Computed values

- Co2Al5 [P63/mmc]: r2SCAN r2SCAN electron-phonon resistivity at 300 K in the lowest-resistivity direction, including any SOC correction 16.59 μΩ·cm
- rhombohedral Ti₃ON [R3c]: PBEsol with the coupling to phonons Sommerfeld coefficient 12.67 mJ/(mol K²)
- monoclinic Ta₁₁W₅ [Pm], (110) surface plane: r²SCAN+rVV10 surface energy 3.17 J m-2
- TbPdIn [P-62m]: r2SCAN theoretical density 9.65 g/cm³, formation energy ΔE_cp relative to the most competing phases -39 meV/atom, density of states at the Fermi energy 0.82 per eV per atom
- monoclinic CoNbO₄ [C2/m], temperature: 300: HSE06 κ_L along the highest-κ_L direction (BTE, HSE06, 300 K) 34.89 W/(m·K), directionally averaged lattice thermal conductivity κ_L of the isotopically pure crystal at 300 K from the HSE06 phonon BTE 28.15 W/(m·K), 4ph share of the total scattering rate of heat-carrying phonons at 300 K (HSE06 phonon BTE) 2.4 %, MFP below which phonons contribute 50% of κ_lat at 300 K (HSE06, BTE) 103.8 nm, 300 K lattice thermal conductivity (LTC) along a from the Peierls–Boltzmann equation using HSE06 24.89 W/(m·K), BTE-calculated LTC along the b axis at 300 K using HSE06 34.89 W/(m·K)
- tetragonal Mg₂SnGeP₄ [I4̄]: r²SCAN with independent particles and HSE06's gap spread of the absorption onset energy E_onset between polarisations 0.12 eV, ion-clamped dielectric constant within the independent-particle approximation (IPA) 8.15, theoretical maximum solar cell efficiency for a film 500 nm thick 10.9 %, optical absorption coefficient α at 589 nm 0.00 per μm
- tetragonal HfNbN [P4/nmm]: PBEsol incompressibility 224 GPa
- monoclinic Rb₂Cd₃SnP₄ [Cm], (100) surface plane: r2SCAN surface energy 0.42 J m-2
- orthorhombic MnNi₅ [Cmmm], transition: Curie: r²SCAN linear response T_C^MFA (linear response) 1474 K, θ_CW (linear response) 1474 K, spin-wave bandwidth (linear response) 145 meV
- monoclinic KSbP₂Se₆ [P2₁]: a photodiode's simulation (drift-diffusion, with HSE06's gap and carriers and r²SCAN+rVV10's spectrum) (remark: for evenly absorbed light, since the calculation absorbs none) PD bandwidth 1.17 GHz, saturation current density J_sat 632.3 A/cm²
- rhombohedral Mn₃TeO₆ [R3̄], temperature: 300: Boltzmann equation in the hybrid HSE06 average phonon linewidth-to-frequency ratio at 300 K from the Boltzmann transport equation with HSE06 3.44 %, off-diagonal share of the lattice thermal conductivity at 300 K in an HSE06 BTE calculation 15.34 %
- trigonal Ni₂Pt₇ [P3̄1m]: r2SCAN maximum on-site magnetic moment 1.26 Bohr magnetons, μ_0M 0.00 T, unsigned degree of spin polarisation at E_F 0.00 %, min(E_non-FM) − E_FM -20 meV per magnetic atom